Calculated properties

Task: estimate the r2SCAN+U result for CsBa2Mn2F11 [I4/mmm].
Answer: conduction-band effective mass 7.80 mₑ

Q: What does r2SCAN meta-GGA give for BaCuZn [No. 12]?
A: The σ_abs/V for a small spherical nanoparticle in water at λ = 400–700 nm is 27 μm²/μm³ and the σ_abs/V for a small spherical nanoparticle in water at λ = 700–1350 nm is 5.4 μm²/μm³.

Task: estimate the r2SCAN meta-GGA result for the Mössbauer signal from 119Sn nuclei in La₃PdSn₃ [No. 12].
Answer: average isomer shift relative to CaSnO₃ or SnO₂ 1.91 mm/s

Q: What does r2SCAN meta-GGA give for AsNiPd [No. 189]?
A: The B_0 is 166 GPa.